First-principles data

formula & space group & case & method & remark & result \\
\hline
tetragonal HfZrSi$_2$O$_8$ & I$\bar{4}$m2, #119 & Ga atom occupying a Si lattice site (site 2 of 2), 16.7% Ga doping & PBEsol & doubtful: the moment doesn't fit the electron count, so bands are partly filled on this k-mesh & theoretical widest gap in the density of states around E$_F$ 4.608 eV; theoretical energy separation between the highest filled and lowest empty states 0.000 eV \\
rhombohedral CdGeBr$_6$ & R3, #146 & two-dimensional structure, 2-layer-thick film & r2SCAN+D3(BJ) & - & energy of cleavage 0.20 J m⁻² \\